- tetragonal MgCuZn2Se4 (I-42m): DFT (PBEsol) bulk modulus 62 GPa